With RPBE, we obtain for W diffusion along the (10-13)[1-210] symmetric tilt grain boundary in hcp Ru (remark: the same calculation in r2SCAN missed its lab check) a Q = E_f + Em along [1-210] (E_f = 0 if no defect must form) of 3.09 eV, a Q = E_f + Em along [30-3-2] (E_f = 0 if no defect must form) of 4.68 eV, a minimum activation energy over directions, referenced to bulk diffusion of -1.81 eV and a Qgb − Qv + E_seg (minimum over directions, E_seg < 0 for segregation) of -2.06 eV.
Calculations on Si transport along the symmetric Σ13 (510)[001] tilt grain boundary in bcc Mo with r2SCAN meta-GGA (remark: this method missed its lab check) yield a Q = E_f + Em along [001] (E_f = 0 if no defect must form) of 2.57 eV.
With RPBE, we obtain for Mg diffusion along the coincidence interface of Cu(111) with N-terminated wurtzite AlN(000-1) (surface cell ratio 13:9, misorientation 13.9°, ε1 = -2.2% and ε2 = -2.2% in AlN) (remark: the same calculation in r2SCAN missed its lab check; an idealized interface; the cell's two interfaces act on each other across the thin layer) a Q = E_f + Em along [-101] (E_f = 0 if no defect must form) of 1.28 eV, a Q = E_f + Em along [1-21] (E_f = 0 if no defect must form) of 1.28 eV, a minimum activation energy over directions, referenced to bulk diffusion of -0.27 eV and a Qgb − Qv + E_seg (minimum over directions, E_seg < 0 for segregation) of -1.85 eV.
With DFT (PBEsol), we obtain for GB diffusion of W in the Σ5 (210)[001] symmetric tilt GB of fcc Rh (remark: the same calculation in r2SCAN missed its lab check) a Q = E_f + Em along [001] (E_f = 0 if no defect must form) of 2.43 eV, a Q = E_f + Em along [1-20] (E_f = 0 if no defect must form) of 2.77 eV, a minimum activation energy over directions, referenced to bulk diffusion of -2.01 eV and a Qgb − Qv + E_seg (minimum over directions, E_seg < 0 for segregation) of -2.09 eV.
Calculations on Pt diffusion along the Cu(111)/Si-terminated 3C-SiC(111) coincidence interface (surface cell ratio 13:9, misorientation 13.9°, ε1 = -1.4% and ε2 = -1.4% in SiC) with r2SCAN meta-GGA (remark: this method missed its lab check; an idealized interface) yield a Q = E_f + Em along [-101] (E_f = 0 if no defect must form) of 2.14 eV, a Q = E_f + Em along [1-21] (E_f = 0 if no defect must form) of 2.14 eV, a minimum activation energy over directions, referenced to bulk diffusion of -0.17 eV and a Qgb − Qv + E_seg (minimum over directions, E_seg < 0 for segregation) of -0.67 eV.
Calculations on GB diffusion of Mg in the Σ5 (310)[001] symmetric tilt GB of fcc Al with r2SCAN meta-GGA (remark: this method missed its lab check) yield a Q = E_f + Em along [001] (E_f = 0 if no defect must form) of 1.43 eV, a Q = E_f + Em along [1-30] (E_f = 0 if no defect must form) of 1.60 eV, a minimum activation energy over directions, referenced to bulk diffusion of -0.02 eV and a Qgb − Qv + E_seg (minimum over directions, E_seg < 0 for segregation) of -0.62 eV.